When a Cl atom (in Cl3Hf; bonded to Hf; one of 3 alike) of the adsorbed product of the step O-H* + HfCl4 → O-HfCl3* + HCl on Si(100)-(2×1) with one OH and one H coadsorbed on each dimer in a non-alternating arrangement along the row (adsorbed at a surface density of 0.85 × 10¹⁴ per cm²) is calculated with HSE06 ΔSCF on r2SCAN+rVV10 geometries (remark: its lab check passed, but had no case like this; the product may have lower forms), the BE(Cl 2p3/2) relative to E_vac of the surface prior to adsorption (single-line experimental calibration) is 203.63 eV.
When the reaction Si-CH3 + HF → Si-F + CH4 of one molecule with one Si-CH3 bond in organosilicate glass (SiCOH) with two methyl groups to three Si (modelled as Si27C18O45H54) (mean over 3 typical bonds) is calculated with rev-vdW-DF2 on r2SCAN+rVV10 geometries (remark: the same calculation in r2SCAN+rVV10 missed its lab check on reaction energies; the glass is a bond-switching model), the reaction energy ΔE (from the isolated molecule and bare glass, byproduct released as gas, negative if favorable) is -1.40 eV.
When a copper substitutional on aluminum (Cu_{Al}) in alpha-Al2O3 (charge +1, spin 1/2, about C1 symmetry, nucleus: O with 3 Al at 1.87 to 1.99 Å and 1 Cu at 1.92 Å, 1.92 Å from the atom with the most spin) is calculated with r2SCAN on HSE06 geometries, the e²qQ/h for ¹⁷O is -6.03 MHz and the integrated spin magnetization in the atom's Voronoi volume is 0.105 electrons.
We ran ωB97M-V//ωB97X-D3(BJ) on the gas-phase dissociation SiMeI2⁻ → SiI2⁻ + CH3 (remark: not checked against measurements) and found that its energy of dissociation at 0 K is 3.04 eV.
We ran optB88-vdW//rev-vdW-DF2 on dissociation of adsorbed SiCl3OC(CH3)(CHC(CH3)(O)) into adsorbed SiCl2OC(CH3)(CHC(CH3)(O)) and an adsorbed Cl atom on the Ni/Si-terminated (111) surface of NiSi (remark: not checked against measurements; a lower, chelated state may have been missed; the surface itself rearranges) and found that its reaction energy with each species adsorbed separately is -1.45 eV.
We ran DFT-r2SCAN on a Ga atom (bonded to 5 O at 1.86 to 2.04 Å) in a-Ga-Zn-O (cation ratio Ga:Zn = 2:1) (no defects, quench #1) (remark: such values missed their lab check; a learned potential made the glass) and found that its nuclear quadrupole coupling constant C_Q of ⁷¹Ga is -11.2 MHz and its quadrupole asymmetry parameter η is 0.72.
When MoCl5 adsorbed on Mo(110) with a precoverage of 3.6 C2H5 nm⁻² (slab cell with a surface area of 1.12 nm²) is calculated with rev-vdW-DF2 (remark: the layer rearranges into a higher form than its reference, and a lower one may exist; it may split as it lands), the total net Bader charge summed over the adsorbate atoms is -1.83 e, the work function shift upon adsorption is 1.50 eV and the highest unscaled harmonic adsorbate frequency ω_max is 310 cm-1.
When Ti on B's site in cubic BAs in F-43m (neutral, 1 unpaired electron, Ti relaxed off the site, like an interstitial beside a vacancy) is calculated with r2SCAN + T-matrix and Boltzmann transport (remark: this method missed its lab check; leaves out scattering by the defect's spin or reorientation; rough, as its electronic state depends on the k-points), the defect concentration nd that lowers κL by 10% at 300 K is 2e+17 cm^-3 and the defect concentration nd that lowers κL by 50% at 300 K is 2e+18 cm^-3.
When a Ga atom (neighbours O at 1.83, 1.85, 1.86 and 1.92 Å; nearest metal Zn at 2.89 Å; 6.32 Å from the defect) at an O vacancy holding one H (charge 0; as H on metal; the missing O was bonded to 3 In and 1 Zn; nearest metals In at 2.1 Å, Zn at 2.3 Å, In at 2.5 Å, In at 2.8 Å and Ga at 3.0 Å) in amorphous InGaZnO4 is calculated with HSE06 on r2SCAN geometries (remark: not checked against measurements; a learned potential made the glass; this method's Ga and In couplings were 30 to 70% too small in two measured radicals; the isotropic part lacks core polarization; this form is never the stable one in HSE06), the isotropic ⁶⁹Ga hyperfine interaction A_iso is -37.0 MHz, the ⁶⁹Ga principal hyperfine coupling (smallest in magnitude) is -26.7 MHz, the principal ⁶⁹Ga hyperfine coupling constant of intermediate magnitude is -42.1 MHz and the largest-magnitude principal component of the gallium-69 hyperfine interaction is -42.4 MHz.
We ran PBEsol on r2SCAN geometries on Cl on O's site (2.0 Å into the amorphous SiO2 from the electrode's outer plane; nearest its centre are Cl at 0.0 Å, Mo at 2.4 Å and Mo at 2.6 Å) in a stack of amorphous SiO2 capacitor with Mo(110) electrodes and 1.8 excess O atoms per nm² (remark: atoms' shifts narrowly missed their lab check; one small model of the interface; the stack has a lower, rebuilt form; includes a wider rearrangement of the stack; atoms move off their sites) and found that its initial-state contribution to the defect-induced Mo 3d binding-energy shift of an atom 2.4 Å from the defect's center is 0.05 eV, its initial-state Mo 3d core-level shift (CLS) in binding energy due to the defect for a single atom at 2.6 Å from its centre (lower in value of 2 inequivalent sites there) is -0.01 eV, its initial-state Mo 3d core-electron binding energy shift (ΔCEBE) induced by the defect on one atom lying 2.6 Å from its centre, the higher in value of 2 classes at that radius is 0.18 eV, its initial-state contribution to the defect-induced O 1s binding-energy shift of an atom 2.9 Å from the defect's center is -0.04 eV, its initial-state contribution to the defect-induced Si 2p binding-energy shift of an atom 3.3 Å from the defect's center is -0.52 eV and its initial-state contribution to the defect-induced O 1s binding-energy shift of an atom 3.4 Å from the defect's center is 0.03 eV.
When the band of the skeletal bend at N bonded to two C and Si (mixed with the skeletal bend at Si bonded to two C, N and O; one mode per cell) at the reacting site after the step O-H* + SiMe3(NMe2) → O-SiMe2(NMe2)* + CH4 on amorphous SiO2 surface carrying 4.1 × 10¹⁴ OH/cm² (1.5 nm² per periodic cell) is calculated with r2SCAN+rVV10 (remark: not checked against measurements; one small patch, and a learned potential made the glass; noisy force constants; the product may have lower forms; less sure, as it couples to atoms that were held), the surface-normal component of the infrared intensity per cell is 7.4 km/mol.
We ran ωB97M-V/SMD//B3LYP-D4 on the third transition state in the aqueous cleavage of the Ge-Si bond of GeH(SiH3)F-SiH3 (a cluster model of SiGe) by water (3 further explicit waters, in pure water, associative path; at this point: 2 H transfers) and found that its charge of the central Ge in Knizia's intrinsic atomic orbital scheme is 1.04 e and its leaving Si atom charge (IAO) is -0.04 e.
When the reaction Rh(C2H4)2(acac)(g) + 3 (CH3)2NNH2(g) → Rh(s) + 3 CH3NCH2(g) + 2 C2H4(g) + 3 HCN(g) + 2 CO(g) + 13/2 H2(g) (acac: acetylacetonate) is calculated with rev-vdW-DF2 (remark: this method missed its lab check, putting depositions too far uphill), the electronic reaction energy ΔEr is 8.90 eV, the reaction free energy ΔG(T = 200 °C, pi = 1 bar for each gas) is -1.81 eV, the reaction free energy ΔG(T = 300 °C, pi = 1 bar for each gas) is -3.62 eV and the reaction free energy ΔG(T = 400 °C, pi = 1 bar for each gas) is -5.45 eV.
When the reaction H* + H* → H2(g) (recombinative desorption) at neighbouring atoms of two dimers in one row (Si-H and Si-H) on otherwise clean Si0.5Ge0.5(001) 2×1 surface (in-plane supercell area 2.46 nm²) is calculated with r2SCAN+rVV10 (remark: not checked against measurements; one random arrangement of the alloy), the overall reaction energy, products separated is 1.85 eV, the ΔEr to the adsorbed product state, prior to desorption is 1.78 eV and the energy cost of desorbing the gaseous product from the surface is 0.06 eV.
When substitutional fluorine (F_{C}) in cubic diamond (C) (charge -1, spin 1, about C3v symmetry, nucleus: C with 4 C at 1.53 to 1.55 Å, 2.34 Å from the atom with the most spin, mean of 6 alike) is calculated with r2SCAN on HSE06 geometries, the integrated spin magnetization in the atom's Voronoi volume is 0.025 electrons.
We ran PBEsol ΔSCF on r2SCAN geometries on an Al atom (bonded to 8 Ti at 2.66 to 2.78 Å and 1 La at 3.31 Å; bonded to the added La; 0.4 Å into the electrode from the electrode's outer plane) at La on Hf's site (2.8 Å into the monoclinic HfO2(001) from the electrode's outer plane) in a stack of Ti3AlC(001)/m-HfO2(001)/Ti3AlC(001) MIM structure (remark: atoms' shifts narrowly missed their lab check; one small model of the interface; the stack's own moments are left out) and found that its Al 2p binding energy relative to the Fermi level, calibrated to one measured line is 71.79 eV.